Computed values

Y2ScInN4 (I-4m2), Si substituting for N (next to 1 In, 2 Sc and 3 Y), 1 in 16
functional: DFT (LDA)
remark: doubtful: it includes the strain energy of another functional's geometry
energy of substitution: 6.1 eV

HfSTe (P3m1, trigonal), two-dimensional crystal, 2 layers
functional: rev-vdW-DF2
electronic density of states near the Fermi level (within about 0.2 eV): 0.133 states/eV per atom

WMo2C3 (P-6m2, hexagonal)
functional: PET-OMat-S (machine-learned potential)
GH: 240.1 GPa
E_Hill: 588.0 GPa
C11: 642.6 GPa
C12: 193.4 GPa
C13: 169.6 GPa
C33: 874.8 GPa

CaCu5-type LaCu5, neutral Cu interstitial, 36-atom cell, La-rich
functional: DFT-PBEsol
defect formation energy: 1.5 eV

WGeSi, (100)-oriented film, about 8 Å thick, with Sn for the outermost Ge
functional: DFT-PBE
electronic density of states near the Fermi level (within about 0.2 eV): 0.530 states/eV per atom

1T-tin diselenide, two-dimensional crystal, 3 layers
functional: PBE+D3(BJ)
ionization potential (IP): 5.9 eV

MgTiSnO5 (Cmc21)
functional: DFT (LDA)
energy of mixing ΔE_mix (reference states: MgTi2O5 and MgSn2O5, both in space group Cmcm): 31.25 meV/atom

AgAl (P-6m2, hexagonal), neutral vacant Ag site, under +0.8% of biaxial strain in the (0001) plane, 36-atom cell, Ag-rich
functional: DFT-PBEsol
defect formation energy: 0.5 eV

wurtzite ZnS (P63mc), (11-20) surface, 7.6 Å film
functional: DFT-PBEsol
⟨dNN⟩: 2.263 Å
distance between the top and bottom atomic planes of the slab: 5.957 Å
minimum interatomic distance: 2.238 Å

(11-20) SrGa2H2 surface (P-3m1, trigonal), 6.7 Å film
functional: MS2
remark: doubtful: it includes the strain energy of another functional's geometry
surface energy per unit area: 1.1 J/m^2

Ti2S2Se (P-3m1)
functional: DFT (LDA)
remark: doubtful
electronic density of states near the Fermi level (within about 0.2 eV): 0.680 states/eV per atom

ordered Hf0.5Ti0.5GeSi (C2, monoclinic)
functional: DFT-r2SCAN
remark: doubtful: it includes the strain energy of another functional's geometry
E_f: -0.4 eV/atom

AgNiIn (I4mm)
functional: DFT-r2SCAN
calculated VBM–CBM gap: 0.0 eV

(100) Ga2AlP3 surface (I-4m2, tetragonal), 3.9 Å film
functional: PBEsol+D3(BJ)
ionization potential (IP): 5.8 eV

matlockite (PbFCl) (P4/nmm), (100) surface, 6.1 Å film
functional: DFT-PBEsol
surface energy per unit area: 0.4 J/m^2

Au3Cu (P4/mmm, tetragonal)
functional: DFT-PBE
electronic density of states near the Fermi level (within about 0.4 eV): 0.284 states/eV per atom